With HSEsol, we obtain for γ-magnesium orthogermanate an electron band mass of 0.35 m₀. Calculations on Ba2PbS4Sr (space group No. 10) with r²SCAN (remark: doubtful) yield an electron band mass of 0.49 m₀. Calculations on CdMnSe2 (space group Cm) (+0.8% biaxial strain in the (001) plane) with r²SCAN yield an electron band mass of 0.17 m₀. With r²SCAN, we obtain for GeO6TaY (space group No. 149) (-1% biaxial strain parallel to (0001)) an electron band mass of 0.71 m₀. Calculations on CdCs2Sb2Sr (space group No. 115) with DFT-LDA yield an electron band mass of 0.10 m₀. With LAK, we obtain for Ba2AlNbO6 (barium aluminum niobate) (space group No. 225) (+2% biaxial strain parallel to (111)) (remark: doubtful: the result may have an error that comes from the set-up or the analysis) an electron band mass of 1.18 m₀. Calculations on K2NiF4-type strontium orthostannate (space group No. 139) (at 1.5 gigapascals) with LAK yield an electron band mass of 0.37 m₀. Calculations on alpha-silver gallium oxide (+1.6% strain along [0001], no Poisson relaxation) with TASK yield an electron band mass of 0.36 m₀. With HSE, we obtain for ordered Al0.625Ga0.375N (space group No. 21) (under uniaxial strain of -1.5% in the [100] direction) an electron band mass of 0.33 m₀. Calculations on Bi3AsS2Te4 (space group R3m) with rev-vdW-DF2 (remark: doubtful: the gap is so narrow that the bands may be inverted) yield an electron band mass of 0.12 m₀. Calculations on cubic Ba2BiTaO6 (space group Fm-3m) with MGGAC yield an electron band mass of 0.87 m₀. Calculations on HKNaP (space group No. 156) (+3% strain along [11-20], no Poisson relaxation) with BEEF-vdW yield an electron band mass of 0.25 m₀. With r2SCAN+D3(BJ), we obtain for Bi2S4Sr (space group No. 166) an electron band mass of 0.31 m₀. Calculations on Hf2NbO8Y (space group No. 119) with LMBJ yield an electron band mass of 1.47 m₀. Calculations on Pb4SSe2Te (space group P2/m) with r²SCAN (remark: doubtful) yield an electron band mass of 0.16 m₀. With optB88-vdW, we obtain for LaS2Tl (space group No. 166) an electron band mass of 1.10 m₀. Calculations on BrCl5Cs2Ni (space group No. 107) (+2.4% biaxial strain parallel to (001)) with MS0 (remark: doubtful) yield an electron band mass of 1.35 m₀. Calculations on cubic CsPbBr3 (space group Pm-3m) with GGA-PBEsol yield an electron band mass of 0.19 m₀. With DFT-LDA, we obtain for Al2Cl2SSe (space group No. 6) an electron band mass of 0.37 m₀. Calculations on CdHgZn2S4 (space group I-42m) with r²SCAN yield an electron band mass of 0.15 m₀. With TM, we obtain for C6H8Ga2O4 (space group No. 2) an electron band mass of 0.69 m₀. Calculations on As4Hf4IrRh3 (space group No. 215) with r²SCAN yield an electron band mass of 0.14 m₀. With HSE, we obtain for CuAlS2 (space group P42/m) an electron band mass of 0.76 m₀. Measurements on CuAlS2 (I-42d) find an electron mass of 0.12 m_e (single crystal, exciton reflectivity analysis). With GGA-PBEsol, we obtain for α-strontium metasilicate (under uniaxial strain of +1.2% in the [010] direction) an electron band mass of 0.45 m₀.